Simulation summary

Si0.5Ge0.5(100)-(2×1), with one H on each dimer atom, reaction Ge-H* + SiHCl3 → Ge-Cl* + SiH2Cl2, 1.22 nm² cell by r²SCAN+rVV10 (remark: not checked against measurements; one random arrangement of the alloy) => ΔEr for forming the adsorbed products from the non-interacting reactants -0.06 eV, reaction energy from the separated reactants to the separated products 0.18 eV, byproduct desorption energy, E_des 0.24 eV
reaction Ru(acac)2(CO)2* → Ru(acac)2(CO)* + CO* on Ru(0001), acac: acetylacetonate by RPBE//rev-vdW-DF2 (remark: this method puts whole depositions too far uphill) => surface reaction energy ΔE, each adsorbate in its own cell -0.73 eV